First-principles data

tetragonal W6Ta in No. 139 was studied in r2SCAN, where its density of states within about 0.2 eV of the Fermi level equals 0.323 states/eV per atom.

Within HSEsol, the (1 1 0) surface plane of cubic CoMoTiHf in No. 216 (4.4 Å thick film) is found to have a density of states within about 0.2 eV of the Fermi level of 0.979 states/eV per atom.

The (10-10) surface plane of hexagonal cobalt(II) sulfide (11.4 Å thick film) was studied in r2SCAN, where its density of states within about 0.2 eV of the Fermi level equals 0.705 states/eV per atom.

The (1 0 0) surface plane of tetragonal Al2Nb3 in No. 127 (13.9 Å thick film) was studied in PBEsol, where its density of states within about 0.2 eV of the Fermi level equals 0.689 states/eV per atom.